Calculated properties

DFT (PBEsol) run on tetragonal (P42/nmc) HfO2 with In on 12.5% of the cation sites and Nb on 12.5% of the cation sites, stress-free, one quasi-random Hf24In4Nb4O64 cell (remark: not checked against measurements; the tetragonal cell is distorted, and is tetragonal only on average) finished: orientationally averaged ε∞ = 5.30